{"formula": "Pd₆CuAg₂Zn₃", "sg": "P1̄", "xc": "DFT-PBEsol", "bulk modulus [GPa]": 162}
{"formula": "YAgS₂", "sg": "P3m1", "xc": "DFT-PBEsol", "bulk modulus [GPa]": 73}
{"formula": "VReS₃Se", "sg": "P3m1", "xc": "HSE06+D3(BJ)", "bulk modulus [GPa]": 73}
{"formula": "K₂Li₄AsSb", "sg": "Pmm2", "xc": "DFT-PBEsol", "bulk modulus [GPa]": 19}
{"formula": "Hf₄Nb₄MgIn", "sg": "Cmmm", "xc": "DFT-PBEsol", "bulk modulus [GPa]": 114}
{"formula": "Ga₂Si₂O₇", "sg": "C2/m", "xc": "DFT-PBEsol", "bulk modulus [GPa]": 185}
{"formula": "CsAgPtF₆", "sg": "P312", "xc": "DFT-PBEsol", "bulk modulus [GPa]": 22}
{"formula": "InGa3N2As2", "sg": "P3m1", "xc": "DFT-PBEsol", "bulk modulus [GPa]": 87}
{"formula": "Zn₆SeTe₅", "sg": "P3m1", "xc": "DFT-PBEsol", "bulk modulus [GPa]": 52}
{"formula": "Sn₃NiN", "sg": "Cmcm", "xc": "PET-OMat-S (machine-learned potential)", "bulk modulus [GPa]": 86}
{"formula": "Ti₅WSb₂", "sg": "P4̄m2", "xc": "DFT-PBEsol", "bulk modulus [GPa]": 151}
{"formula": "Na₂YAgI₅Br", "sg": "P1", "xc": "DFT-PBEsol", "bulk modulus [GPa]": 12}
{"formula": "GeSb₂Se₂Te₂", "sg": "R3̄m", "xc": "DFT-PBEsol", "bulk modulus [GPa]": 57}
{"formula": "La₂Y₂BiSb", "sg": "Imma", "xc": "PET-MAD-S 1.6 (machine-learned potential)", "bulk modulus [GPa]": 54}
{"formula": "KIBr", "sg": "C2/m", "xc": "PET-OMAD-S (machine-learned potential)", "bulk modulus [GPa]": 11}
{"formula": "CaMgAsI", "sg": "R3̄m", "xc": "PET-OMat-S+D3(BJ) (machine-learned potential)", "bulk modulus [GPa]": 28}
{"formula": "ScPt5P", "sg": "P4/mmm", "xc": "DFT-HSE06", "bulk modulus [GPa]": 230}
{"formula": "MgPtPdSi", "sg": "Pmmm", "xc": "MACE-MPA-0 (machine-learned potential)", "bulk modulus [GPa]": 148}
{"formula": "In2Al5P7", "sg": "R3m", "xc": "DFT-PBEsol", "bulk modulus [GPa]": 80}
{"formula": "Sc₃RuRh₂Ga₃", "sg": "P6̄2m", "xc": "DFT-PBEsol", "bulk modulus [GPa]": 137}
{"formula": "LaCo2PbSi", "sg": "I4mm", "xc": "PET-OMat-S (machine-learned potential)", "bulk modulus [GPa]": 79}
{"formula": "AgTaPt₂", "sg": "Pmm2", "xc": "PET-OMAD-S (machine-learned potential)", "bulk modulus [GPa]": 222}
{"formula": "ScZr₃", "sg": "P4/mmm", "xc": "DFT-PBEsol", "bulk modulus [GPa]": 82}
{"formula": "GdLuCo₂Si₂", "sg": "Imma", "xc": "DFT-r2SCAN", "bulk modulus [GPa]": 102}